Q: What does r²SCAN+U+rVV10 give for triclinic Cu$_{3}$Ta$_{2}$O$_{8}$ (P$\bar{1}$)?
A: The density ρ is 7.66 g/cm3 and the energy relative to competing phases is 25 meV/atom.

Task: estimate the r²SCAN+rVV10 result for hexagonal Ag$_{3}$F$_{2}$ (P6$_{3}$/mmc).
Answer: density ρ 8.48 g/cm3, energy relative to competing phases 4 meV/atom, crystal binding energy relative to isolated atoms 3.24 eV per atom and electronic density of states at the Fermi level N(E$_{F}$) 0.09 per eV per atom

Task: estimate the r²SCAN+rVV10 result for a neutral missing Te atom in hexagonal Ba$_{2}$SrAgAsTe$_{2}$ (P6$_{3}$/mmc).
Answer: vacancy-induced Δμ$_{tot}$ 0.96 Bohr magnetons

Task: estimate the r2SCAN result for tetragonal W$_{8}$MnAl (P4/m).
Answer: E$_{form}$ 0.09 eV per atom

Q: What does OFR2 give for Pt4AlGe3 (Pmn21)?
A: The volume is 16.0 Å³/atom.

Q: What does r²SCAN+rVV10 give for the orthorhombic Cd$_{3}$BeTe$_{4}$ (100) surface (Pmn2$_{1}$)?
A: The specific surface energy is 0.36 J/m2.

Q: What does r²SCAN+rVV10 give for the rhombohedral AgAuSc$_{2}$O$_{4}$ (10$\bar{1}$4) surface (R$\bar{3}$m)?
A: The ionisation energy is 4.84 eV.

Q: What does r²SCAN+D4 give for orthorhombic NbAsO$_{4}$ (Pnma)?
A: The volume is 13.7 Å³/atom.